First-principles data

formula & symmetry & functional & result \\
\hline
Na$_4$Ag$_3$Br$_8$ & C2/m & r2SCAN+rVV10 & cell volume per atom 25.1 Å^3/atom \\
CoCu2Al8 & C2/m & r2SCAN meta-GGA & plasma energy 4.74 eV; root-mean-square Fermi velocity 7.45 ×10⁵ m/s; λ × ρ$_0$ 17.2 ×10⁻¹⁶ Ω m²; lowest plasma frequency ω$_p$ 3.95 eV; plasma frequency along the direction where it is highest 5.29 eV; resistivity × MFP along the best axis 14.2 ×10⁻¹⁶ Ω m² \\
Cs2Ba2NpO6 & C2/m & HSE06 hybrid DFT & calculated band gap 4.19 eV \\
Ba$_6$Pt$_2$NBr$_3$ & C2/m & r2SCAN+rVV10 & electric field gradient V$_{zz}$ at N 0.60 ×10²¹ V/m²; EFG asymmetry parameter η at the N site 0.06; magnitude of the N quadrupole coupling constant 0.295 MHz; N NQR frequency ν$_{NQR}$ (highest line) 0.226 MHz \\
Ag$_4$Zn$_5$Al$_2$ & P2/m & r2SCAN meta-GGA & electric field gradient V$_{zz}$ at Al -0.73 ×10²¹ V/m²; EFG asymmetry parameter η at the Al site 0.32; magnitude of the Al quadrupole coupling constant 2.60 MHz; Al NQR frequency ν$_{NQR}$ (highest line) 0.766 MHz \\
Y$_2$Ni$_3$IrGa$_4$ & P$\bar{4}$m2 & r2SCAN meta-GGA & interband part of Im ε(ω) at a photon energy of 3 eV 9.2; interband part of Im ε(ω) at a photon energy of 5 eV 6.8 \\
LaMg$_8$Pd$_4$ & I4/mmm & r2SCAN meta-GGA & CIE L* 86; CIELAB a* (+ red, − green) 0.00; CIE 1976 b* coordinate 12; CIE 1976 a,b chroma 12 \\
S$_2$ICl & P$\bar{1}$ & HSE06 hybrid DFT & calculated band gap 2.04 eV \\
Sr2Au3Al & Fmmm & r2SCAN meta-GGA & calculated E$_g$ (with SOC) 0.00 eV \\
BaSr7Ca5 & Imm2 & r2SCAN meta-GGA & spontaneous magnetization 0.014 T; spin polarization P at the Fermi energy 12 % \\
Ca$_2$CuSb$_2$ & Cmc2$_1$ & r2SCAN+rVV10 & plasma energy 2.53 eV; root-mean-square Fermi velocity 3.52 ×10⁵ m/s; λ × ρ$_0$ 28.8 ×10⁻¹⁶ Ω m²; lowest plasma frequency ω$_p$ 1.94 eV; plasma frequency along the direction where it is highest 3.17 eV; resistivity × MFP along the best axis 19.7 ×10⁻¹⁶ Ω m² \\
CsRb$_2$ZrCl$_8$ & P2/m & r2SCAN+rVV10 & net spin moment 0.00 Bohr magnetons per atom \\